DFT results

Q: What does rMS-RPBEl give for PtAu3Al8 in Pm-3m?
A: The formation energy from the elements is -0.62 eV per atom.

Q: What does SCAN give for MnCuAl in P4/nmm (remark: doubtful: it includes the strain energy of another functional's geometry)?
A: The formation energy from the elements is -0.18 eV per atom.

Q: What does DFT-PBEsol give for Rh6ZnAgGa4 in I4/mmm?
A: The formation energy from the elements is -0.53 eV per atom.

Task: estimate the hybrid DFT (HSE06) result for ZrTa2W in P4/mmm (remark: doubtful: it includes the strain energy of another functional's geometry).
Answer: formation energy from the elements 0.08 eV per atom

Task: estimate the revTPSS result for Y2LiSn in P4/mmm (remark: doubtful: it includes the strain energy of another functional's geometry).
Answer: formation energy from the elements -0.50 eV per atom

Q: What does DFT-PBEsol give for Ag2SnF6 in P-31m?
A: The formation energy from the elements is -1.79 eV per atom.

Q: What does DFT (r2SCAN) give for Hf3In3Al2 in P-62m?
A: The formation energy from the elements is -0.27 eV per atom.

Task: estimate the PET-OMAD-S (machine-learned potential) result for Ca2PtSn in P4/mmm.
Answer: formation energy from the elements -0.75 eV per atom

Task: estimate the DFT-PBEsol result for CdHgBe5S7 in R3m.
Answer: formation energy from the elements -0.80 eV per atom

Task: estimate the MACE-MPA-0 (machine-learned potential) result for YAgSe2 in P2/m.
Answer: formation energy from the elements -1.23 eV per atom

Q: What does hybrid DFT (HSE06) give for Hf2V3Pt in R-3m (remark: doubtful: it includes the strain energy of another functional's geometry)?
A: The formation energy from the elements is -0.49 eV per atom.

Q: What does DFT (r2SCAN) give for K2AuH5 in I4mm?
A: The formation energy from the elements is -0.22 eV per atom.

Q: What does optB88-vdW give for Ag2HgGeS2Te2 in C2?
A: The formation energy from the elements is -0.21 eV per atom.

Task: estimate the TM result for CaSc2Pd3 in P4/mmm.
Answer: formation energy from the elements -0.73 eV per atom

Task: estimate the DFT (r2SCAN) result for Sr4Ca2P3At3 in C2/m.
Answer: formation energy from the elements -1.67 eV per atom

Task: estimate the PET-OMat-S (machine-learned potential) result for BaZnInSn in R3m.
Answer: formation energy from the elements -0.33 eV per atom